1. HfPt2S3Se3 [P3m1]: rVV10 V/N 22 Å3/atom